First-principles data

AgTeO$_{3}$ (P2$_{1}$/m)
functional: r2SCAN
static k value: 24.8